Calculated properties

4H-SiC crystal grown at 2100 °C (anion share 0.8) with Al incorporated at 10^20.4 cm⁻³; VASP (PBEsol with hybrid band edges) (remark: in holes, at the solubility limit); log10 of the doping limit per cm³ 17.71
solid solution of 40 mol% BAs in BP, Be-doped at a level of 10^18.92 cm⁻³, grown under hydrogen (10^−3 bar, 900 °C, anion share 0.5) and thermally annealed at 575 °C; VASP (PBEsol with hybrid band edges) (remark: in holes, at the solubility limit); log10 of the doping limit per cm³ 18.47
solid solution of 10 mol% CdTe in MgTe, P-doped at a level of 10^20 cm⁻³, grown under hydrogen (10^0 bar, 1000 °C, anion share 0.5) and thermally annealed at 400 °C; our DFT code (r2SCAN) (remark: in holes, at the solubility limit); log10 of the doping limit per cm³ 17.55
SnS grown at 600 °C (anion share 0.9) with Na at a doping level of 10^18.6 cm⁻³; our DFT code (r2SCAN) (remark: in holes, at the solubility limit); log10 of the doping limit per cm³ 20.63
crystal of BAs with beryllium doping of 10^18.85 per cm³, thermally annealed at 700 °C following 900 °C growth at anion share 0.5 under hydrogen at 10^−1 bar; VASP (PBEsol with hybrid band edges) (remark: in holes, at the solubility limit); log10 of the doping limit per cm³ 19.22
SnSe grown at 700 °C (anion share 1) with Ag at a doping level of 10^17.5 cm⁻³; VASP (PBEsol with hybrid band edges) (remark: in holes, at the solubility limit); log10 of the doping limit per cm³ 19.91
SnSe grown at 400 °C (anion share 1) with Tl at a doping level of 10^18.8 cm⁻³; VASP (PBEsol with hybrid band edges) (remark: in holes, at the solubility limit); log10 of the doping limit per cm³ 20.25
InP grown at 1000 °C (anion share 0.93) with Be at a doping level of 10^16.5 cm⁻³; HSE (33% exact exchange) defect energies in mass action (remark: in holes, at the solubility limit); log10 of the doping limit per cm³ 17.02
10^17.2 cm⁻³ Zn-doped CuInSe2 from growth at 600 °C, Cu share 0.8 and anion share 1; VASP (PBEsol with hybrid band edges) (remark: in holes, at the solubility limit); log10 of the doping limit per cm³ 5.462
4H-SiC crystal grown in hydrogen (10^−1 bar, 1950 °C, anion share 0.5) with Al incorporated at 10^19.6 cm⁻³; our DFT code (r2SCAN) (remark: hydrogen from H2 or its compound with the anion, whichever gives it the lower chemical potential; in holes, at the solubility limit); log10 of the doping limit per cm³ 20.34
GaSb grown at 525 °C (anion share 0.5) with Zn at a doping level of 10^19.3 cm⁻³; our DFT code (r2SCAN) (remark: in holes, at the solubility limit); log10 of the doping limit per cm³ 20.61
BP grown at 1100 °C (anion share 0.5) with Be at a doping level of 10^19.6 cm⁻³; our DFT code (r2SCAN) (remark: in holes, at the solubility limit); log10 of the doping limit per cm³ 19.13
CdTe–ZnTe mixed crystal with 50% ZnTe and P impurities at a density of 10^17 cm⁻³ (growth conditions: 1000 °C, anion share 0); our DFT code (r2SCAN) (remark: in holes, at the solubility limit); log10 of the doping limit per cm³ 20.16
SnS–SnSe mixed crystal with 50% SnSe and Na impurities at a density of 10^17 cm⁻³ (growth conditions: 625 °C, anion share 1); our DFT code (r2SCAN) (remark: in holes, at the solubility limit); log10 of the doping limit per cm³ 20.62
GaAs, doped with 10^19.12 cm⁻³ Zn, grown at 1000 °C with anion share 0.42; our DFT code (r2SCAN) (remark: in holes, at the solubility limit); log10 of the doping limit per cm³ 20.72
ZnTe grown at 680 °C (anion share 1) with Li at a doping level of 10^17.65 cm⁻³; HSE (33% exact exchange) defect energies with mass action (remark: in holes, at the solubility limit); log10 of the doping limit per cm³ 19.15